formula & symmetry & case & theory & computed VBM–CBM gap [eV] \\
\hline
LiIn & Pm-3m & (110) surface, 18.9 Å film & DFT (r2SCAN) & 0.00 \\